Calculated properties

Compound, Space group, Functional, Volume [Å³ per atom]
Pd₂Pt₂Be₃, "I4/mmm, no. 139", r2SCAN, 11.8
K₃TeF, "Pm3̄m, no. 221", r2SCAN+rVV10, 28.3
YIrZn, "Cmcm, no. 63", r2SCAN, 18.9
RuCu, "R3̄m, no. 166", r2SCAN, 12.8
Nb₇VN₁₂, "Pm, no. 6", r2SCAN, 9.8
CeNbRu2, P4/mmm, r2SCAN, 17.9
Ni₂Pd₆CuAu₃Al₆, "Amm2, no. 38", r2SCAN, 14.2
Mg₁₅CdO₁₆, "Im3̄m, no. 229", HSE06, 9.6